Simulation summary

compound, space group, case, method, remark, result
zinc-blende indium phosphide, F-43m, "Mg_{i} defect, charge +2, no free-carrier scattering", HSE06 (partly with r2SCAN force constants) + T-matrix and Boltzmann transport, the same calculation in r2SCAN missed its lab check on dopants that give free carriers; the defect's scattering is probably a little low, critical defect concentration for a 10% drop in κL at 300 K 5.9e+18 cm⁻³; critical defect concentration for a 50% drop in κL at 300 K 8.3e+19 cm⁻³
H-terminated Ge(100)-(2×1) (one H per dimer atom), -, "etch step (*Ge)2(*GeH)GeF + HF(g) + NH3(g) → (*Ge)(*GeH)GeF2 + *GeH + NH3(g) (HF breaking the Ge-Ge back bond, with NH3 as the proton's relay), 1.28 nm² cell", HSE06-D3(BJ)//r2SCAN+rVV10, "its k-points omit Γ, so the gap may be too wide; the saddle covers only a later part of the step", calculated thin-slab band gap including surface states at the transition state 1.73 eV
gaseous Si(NMe2)3(dmae), -, dmae: 2-dimethylaminoethoxo, PBE0-D3(BJ), -, "shortest Si-N distance, centre to ligand 1.713 Å; r_max(Si–N), central atom to ligand 3.882 Å; d(Si-O), centre to ligand 1.646 Å; IAO charge on the central Si 1.56 e; QTAIM atomic charge q(Si) at the central atom 3.19 e"
O vacancy binding two H atoms in a-InGaZnO4, -, "mean over sites, Fermi level at the conduction band minimum, against ½O2 and ½H2", r2SCAN, "a learned potential made the glass; not checked against measurements; some of its traps are shallow in r2SCAN, and may ionise in a larger cell", E^f (q = 0) 3.93 eV